Calculated properties

La2Ru3B5 (space group C2) by r2SCAN -> B<sub>0</sub> 158 GPa
BiRuS (space group P21/c) by r2SCAN -> shear modulus 80.4 GPa, modulus of elasticity 199 GPa, Poisson's ratio σ 0.24, density 9.61 g/cm^3, bulk modulus 126 GPa, universal anisotropic index 0.29
MgZr<sub>2</sub>Au<sub>2</sub> (space group P4/mbm) by r2SCAN -> ε<sub>2</sub>^inter(3 eV) 13, ε<sub>2</sub>^inter(5 eV) 4.5
Cs4Pm3TmS8 (space group R-3m) by r²SCAN+rVV10 -> ΔE<sub>f</sub> -2.15 eV atom⁻¹
Pd<sub>8</sub>In<sub>2</sub>Sb (space group C2/m) by r2SCAN -> ε<sub>2</sub>^inter(3 eV) 9.7, ε<sub>2</sub>^inter(5 eV) 6.2
BaAu<sub>4</sub>Ga<sub>2</sub>Al (space group R-3m) by r2SCAN -> energy width ΔE of the hyperbolic window 0.04 eV, ⟨ε<sub>2</sub>^inter⟩ (800–2500 nm) 41
cobaltkieserite (CoSO<sub>4</sub>·H<sub>2</sub>O) by r²SCAN+U -> T<sub>N</sub> 17 K, magnetic ordering temperature in the mean-field approximation 23 K, paramagnetic Curie temperature θ<sub>p</sub> -21 K, width of the magnon spectrum 4.2 meV, maximum spin wave speed c<sub>max</sub> 1.8 km/s, magnon velocity (minimum) 1.4 km/s
BYF (space group C2/m) by r2SCAN -> pressure coefficient of the band gap dE_g/dP 26.5 meV/GPa, computed slope of E<sub>g</sub> versus the natural logarithm of volume -2.33 eV, computed change in the smallest direct energy gap per unit volumetric strain -1.90 eV, bulk modulus 88.0 GPa
MoGa<sub>2</sub> (space group Cmcm) by r2SCAN -> R at λ = 450 nm 48 %, R at λ = 550 nm 44 %, R at λ = 633 nm 43 %, R at λ = 650 nm 42 %
BiSnIrO6 (space group P-31c) by r2SCAN -> shear modulus 56.7 GPa, modulus of elasticity 149 GPa, Poisson's ratio σ 0.32, density 8.51 g/cm^3, bulk modulus 126 GPa, universal anisotropic index 0.87
FrSrAsO<sub>4</sub> (space group P2<sub>1</sub>/m) by r2SCAN -> energy above the convex hull 16 meV/atom, density 5.20 g/cm^3, spin-orbit-corrected formation energy per atom -2.223 eV atom⁻¹
barium tetratitanate (space group Pmmn) by r2SCAN -> number of electrons in occupied 5p states per Ba atom 5.9, occupied Ba 5p band center relative to the valence band maximum -10.80 eV, number of electrons in occupied 3d states per Ti atom 2.0, occupied Ti 3d band center relative to the valence band maximum -3.00 eV, number of electrons in occupied 2p states per O atom 4.9, occupied O 2p band center relative to the valence band maximum -2.14 eV
LaAuAl (space group Imm2) by r2SCAN -> average La Bader charge 1.48 e, average Au Bader charge -2.10 e, average Al Bader charge 0.61 e
Ba<sub>2</sub>Cu<sub>6</sub>P<sub>3</sub> (space group P-62m) by r2SCAN -> mean atomic volume 20.0 A^3/atom
NiPdAu (space group P4/nmm) by r2SCAN -> electric field gradient (EFG) V<sub>zz</sub> at nickel nuclei 1.30 ×10²¹ V/m², electric field gradient asymmetry η at the nickel nucleus 0.00, magnitude of the Ni quadrupole coupling constant 5.11 MHz, highest Ni NQR frequency 2.55 MHz, electric field gradient (EFG) V<sub>zz</sub> at palladium nuclei 0.26 ×10²¹ V/m², electric field gradient asymmetry η at the palladium nucleus 0.00
La4Ni3Sn8 (space group Pmm2) by r2SCAN -> average volume of lanthanum atoms by Bader partitioning 24.0 Å³, average volume of nickel atoms by Bader partitioning 16.7 Å³, average volume of tin atoms by Bader partitioning 28.4 Å³
Ca<sub>2</sub>TiPt<sub>3</sub>Si<sub>4</sub> (space group P-4m2) by r2SCAN -> volume-normalized absorption cross section of a small nanosphere in water (400–700 nm) 22 μm²/μm³, volume-normalized absorption cross section of a small nanosphere in water (700–1350 nm) 5.8 μm²/μm³
Ni<sub>2</sub>ZnGa (space group P4/mmm) by r2SCAN -> ε<sub>2</sub>^inter(0.5 eV) 26, ε<sub>2</sub>^inter(0.75 eV) 8.1, ε<sub>2</sub>^inter(1 eV) 7.2, ε<sub>2</sub>^inter(1.25 eV) 8.8, ε<sub>2</sub>^inter(1.5 eV) 11, ε<sub>2</sub>^inter(2 eV) 9.6
TiI3Br (space group P21/m, No. 11) by r²SCAN+rVV10 -> computed direct gap E<sub>g</sub>^dir 1.97 eV, bandgap calculated with spin–orbit coupling (SOC) 1.82 eV
FrCe<sub>2</sub>Br<sub>8</sub> (space group P-1) by r²SCAN+U -> average volume of francium atoms by Bader partitioning 46.2 Å³, average volume of cerium atoms by Bader partitioning 19.6 Å³, average volume of bromine atoms by Bader partitioning 39.9 Å³
Ta<sub>3</sub>Ir<sub>4</sub>Zn (space group P4/mmm) by r2SCAN -> R at λ = 450 nm 53 %, R at λ = 550 nm 52 %, R at λ = 633 nm 48 %, R at λ = 650 nm 47 %
Cr(NH3)F3 (space group Aem2) by r²SCAN+U+rVV10 -> electron effective mass along the a axis 0.85 m0, electron effective mass along b 0.87 m0
Na<sub>2</sub>BiPuS<sub>4</sub> (space group P2/m) by r2SCAN -> total magnetic moment per atom 0.00 μ_B/atom
Na<sub>2</sub>MgH<sub>4</sub> (space group I4<sub>1</sub>/acd) by r2SCAN -> energy above the convex hull 9 meV/atom, energy of cohesion 2.17 eV atom⁻¹, density 1.45 g/cm^3